First-principles data

1. CoPt2Cu (I4/mmm): PET-OMat-S (machine-learned potential) atomic volume 13.7 Å^3/atom
2. Zr4NiS8 (C2/m, monoclinic): PBEsol+DMFT maximum dynamically screened moment of a d shell in the paramagnetic state 0.462 Bohr magnetons, highest instantaneous on-site magnetic moment of the d electrons 1.055 Bohr magnetons
3. Ti5Ni6Al (Immm, orthorhombic), (001) slab, 12.0 Å slab: PBEsol N(E) within ~0.2 eV of EF 1.184 states/eV per atom
4. In2TeSe, neutral In vacancy defect (Vac_In) (next to 1 In and 3 Te) in a sheet, simulation box of 36 atoms: PBEsol (remark: doubtful) electron work function 5.58 eV